Simulation summary

tetrataenite (NiFe), P4/mmm starting geometry; r2SCAN meta-GGA; density of states within about 0.2 eV of the Fermi energy 0.624 states/eV per atom; Fermi velocity averaged over the Fermi surface 4.904 10⁵ m/s; near-EF spin polarization -52.83 %; maximum local spin moment 2.930 Bohr magnetons; vs experimental value: Fe0.5Ni0.5 (alloy, Fm-3m): ordered moment = 2.54 μB (single crystal, for Fe, 300 K, disordered, neutron scattering)
MgHgZnS3 (space group P3m1); GGA-PBE (remark: doubtful: it includes the strain energy of another functional's geometry); E_form -0.6 eV atom⁻¹
LiGaSiO4 (space group C2/m); LAK; computed energy band gap 4.6 eV
TiGeSi2O8 (space group Immm), -1% biaxial strain parallel to (100); DFT-LDA; electron effective mass m* 1.04 m0
IrPt3Ni4Si8 (space group Pm), [100] axis strained uniaxially by -0.8%; GGA-PBEsol; volume 13 Å^3/atom
TiSiC2 (space group P3m1), in the unit cell of HfSiC2; r2SCAN meta-GGA; static dielectric constant κ 19
Ga3Al4As7 (space group R3m), ordered R3m structure with 29% unlike-atom pairs; GFN1-xTB (tight binding); lowest optical phonon frequency at Γ (imaginary shown as negative) 28.69 1/cm
MoCr3O8 (space group P2/m), [001] axis strained uniaxially by -2.4%; PET-OMat-S (machine-learned potential); E(ε) − E(0) 2.068 meV/atom; uniaxial stress (tension positive) -2.643 GPa
Ge2Ga2S5 (space group P-3m1); rev-vdW-DF2; crystal density 4.258 g/cm3; ⟨dNN⟩ 2.524 Å; unit-cell parameter a 3.659 Å; unit cell dimension c 14.97 Å; average distance from the S site to its first coordination shell 2.598 Å
HfSnSi2O8 (space group P2); PBE0; computed energy band gap 6.2 eV
TiSi (space group Cmmm), [001] axis strained uniaxially by -3%; GGA-PBEsol; lowest optical phonon frequency at Γ (imaginary shown as negative) 162.1 1/cm
ordered AlP0.25As0.75 (space group P-43m), [001] axis strained uniaxially by -2%; PET-OMat-S (machine-learned potential); volume 23 Å^3/atom